DFT results

crystal  symmetry  system  method  remark  result
alpha-quartz SiO2  P3221  Al on Si's site next to interstitial H  HSE06 hybrid DFT  -  metastable (0/-1) CTL above the VBM 7.29 eV; metastable (0/-1) CTL below the CBM 0.49 eV
β-Ga2O3  C2/m  C on O's site next to Hf on Ga's site  PBE0  the host may rearrange around C_O–Hf_Ga(+3)  metastable (+4/+3) CTL above the VBM 2.25 eV